{"formula": "diamond cubic Si", "sg": "Fd-3m", "case": "Sb on Si's site next to interstitial C, charge 0, spin 1/2, about Cs symmetry, nucleus: Sb with 4 Si at 2.57 to 2.67 Å, part of the defect, 3.29 Å from the atom with the most spin", "xc": "DD-PBE0 on HSE06 geometries", "remark": "the isotropic part lacks core polarization", "isotropic ¹²¹Sb hyperfine coupling a [MHz]": 523, "axial ¹²¹Sb hyperfine coupling b (A∥ = a + 2b) [MHz]": -19.8}